crystal & system & method & remark & result \\
\hline
an 8-layer stack of MoSe2 in AbA BcB CaC AbA BcB CaC AbA BcB stacking & sites lettered from the bottom, anions in capitals & rev-vdW-DF2 with spin-orbit coupling & not checked against measurements & share of the valence band maximum on layer 6 from the bottom 24 %; share of the valence band maximum on layer 7 from the bottom 50 %; share of the valence band maximum on layer 8 from the bottom 20 %; conduction band minimum relative to the vacuum above (at 0.56 of the way from Γ to K) -4.614 eV; share of the conduction band minimum on layer 1 from the bottom 26 %; share of the conduction band minimum on layer 2 from the bottom 39 % \\
a 7-layer stack of WSe2 in AbA BcB CaC AbA BcB CaC AbA stacking & sites lettered from the bottom, anions in capitals & HSE06 on r2SCAN+rVV10 geometries & not checked against measurements & share of the valence band maximum on layer 6 from the bottom 41 %; share of the valence band maximum on layer 7 from the bottom 14 %; conduction band minimum relative to the vacuum above (at 0.56 of the way from Γ to K) -3.797 eV; share of the conduction band minimum on layer 1 from the bottom 21 %; share of the conduction band minimum on layer 2 from the bottom 36 %; share of the conduction band minimum on layer 3 from the bottom 26 % \\